Calculated properties

We ran DFT (r2SCAN) on In₈As₂PSb₅ in Cm and found that its calculated density is 5.496 g/cc, its mean distance to the closest neighbouring atom is 2.699 angstrom, its a-axis length is 14.93 angstrom, its b is 4.503 angstrom, its unit-cell edge length c is 15.59 angstrom and its conventional unit cell angle β is 100.1 degrees.

We ran DFT (r2SCAN) on the Ga₂NP (010) surface in Cm (8.8 Å thick film) (remark: doubtful: the cell isn't fully relaxed) and found that its E_vac − E_VBM is 5.10 eV.